First-principles data

| Formula | System | Theory | Remark | Result |
|---|---|---|---|---|
| a-Si3N4 (NH2 areal density = 4.3 nm⁻², NH areal density = 4.3 nm⁻²) | etch step (*N)Si(OH)3 + H2O(g) → *NH + Si(OH)4(g) (H2O breaking the last Si-N back bond, with a neighbouring group of the surface as the proton's relay; once the site has reacted with 2 H2O), initial d(Si-O) = 1.63, 1.64, 1.64 Å and d(Si-N) = 1.71 Å at the reacting Si, 1.71 Å bond broken, cell area 1.16 nm² | r2SCAN+rVV10 | its edge-sharing tetrahedra may be unusually reactive; one patch of a glass that a learned potential made; one site of one small amorphous model; the surface is metastable, as it has a lower form | vibrational zero-point energy of the separated products relative to that of the separated reactants -0.01 eV |
| H-covered Ge(111) with one adatom bound to each topmost Ge | etch step (*Ge)3GeH + Cl2(g) → (*Ge)2GeHCl + *GeCl (Cl2 breaking the Ge-Ge back bond), 1.25 nm² supercell | r2SCAN+rVV10 | a ligand bridges two atoms, which the equation doesn't show; other bonds change too | change in zero-point energy from the separated reactants to the product 0.02 eV |